Calculated properties

[PET-MAD-S 1.6 (machine-learned potential)] Y6GaAs2 (P-62m) (remark: without LO-TO splitting): highest Γ-point phonon frequency = 198 1/cm
[DFT-PBEsol] TaCrAlC (P-6m2) (remark: without LO-TO splitting): highest Γ-point phonon frequency = 695 1/cm